Compound & Symmetry & Functional & Remark & Highest polar longitudinal frequency [cm-1] \\
\hline
CdCu$_{2}$GeSeS$_{3}$ & Cm & r2SCAN & - & 377 \\
Ca3N2 & R-3c & r2SCAN & - & 522 \\
Sr$_2$SnVO$_6$ & P2$_1$/c & r2SCAN+U and HSE06 & - & 782 \\
Rb$_3$Co(CN)$_6$ & P2$_1$/c & r2SCAN & - & 2176 \\
Cu$_5$O$_2$(AsO$_4$)$_2$ & P$\bar{1}$ & r2SCAN and HSE06 & - & 893 \\
RbPdF$_3$ & Pm$\bar{3}$m & r2SCAN and HSE06 & - & 504 \\
Sr$_3$Ta$_2$O$_8$ & C2/c & r2SCAN & - & 778 \\
ZnSiO$_3$ & Ibam & r2SCAN & - & 1141 \\
Ba$_3$PtAl$_{10}$O$_{20}$ & C2/m & r2SCAN & - & 986 \\
BiMg$_2$ScO$_6$ & R3 & r2SCAN & - & 684 \\
Sr$_3$Pd$_2$O$_6$ & C2/c & r2SCAN & - & 617 \\
Sr$_2$Zr$_3$O$_8$ & C2/m & r2SCAN & - & 669 \\
Ga$_7$AlSb$_8$ & F$\bar{4}$3m & r2SCAN and r2SCAN+rVV10 & - & 324 \\
BaZrWO6 & P-31c & r2SCAN & - & 717 \\
AgCrSe$_2$ & R3m & r2SCAN and PBEsol+U & - & 288 \\
Ca$_2$V(HPO$_4$)$_2$(PO$_4$)·H$_2$O & C2/c & r2SCAN+U and HSE06 & - & 3617 \\
As$_2$TeSe$_2$ & C2/m & r2SCAN and r2SCAN+rVV10 & - & 246 \\
GeVO$_4$ & I4$_1$md & r2SCAN+U and HSE06 & - & 844 \\
CsTe$_2$O$_6$ & R$\bar{3}$m & r2SCAN & - & 736 \\
NaInSi2O6 & C2/c & r2SCAN & - & 1152 \\
MgNb2O4 & Pbcm & r2SCAN & has imaginary modes & 725 \\
Mg$_2$OS & Pmmn & r2SCAN & - & 661 \\
FeGa$_2$(PO$_4$)$_3$ & C2 & r2SCAN+U and HSE06 & - & 1191 \\
Ba$_2$S$_3$ & I4$_1$md & r2SCAN and r2SCAN+rVV10 & - & 478 \\
La$_3$SbO$_3$ & C2/m & r2SCAN & - & 520 \\
half-Heusler YNiSb & - & r2SCAN & - & 210 \\
BaSnS2 & P21/c & r2SCAN and r2SCAN+rVV10 & - & 309 \\
Y$_3$MoO$_6$ & R$\bar{3}$ & r2SCAN+U and HSE06 & - & 645 \\
BiGeF7 & P21 & r2SCAN & - & 675 \\
DyMoO$_4$F & P2$_1$/c & r2SCAN & - & 995 \\
MnRe2O8 & C2/m & r2SCAN+U+rVV10 and HSE06 & - & 1019 \\
CrSi2 & Fddd & r2SCAN & - & 517 \\